compound; space group; method; computed direct band gap [eV]
Li4SrN2; I41/amd; HSE; 2.151